Simulation summary

With HSE06, we obtain for intermetallic InSnBi (No. 216) a calculated band gap of 0.00 eV.

With PBEsol, we obtain for strontium magnesium sulfide (Sr2MgS3) (No. 164) a hole mass (harmonic mean over directions) of 0.488 m_e, a shear modulus (Hill average) of 33.60 GPa, a Young's modulus (Hill average) of 84.83 GPa, an elastic constant C11 of 97.15 GPa and an elastic constant C12 of 40.09 GPa.